Computed values

At the DFT (r2SCAN) level, the (010) surface of petříčekite (copper diselenide) (9.2 Å film) shows a work function of 5.25 eV.
At the DFT (PBE) level, a free-standing 2D crystal of NbMoS4 (niobium molybdenum sulfide) [C2/m, no. 12] (2 layers) shows a work function of 6.09 eV.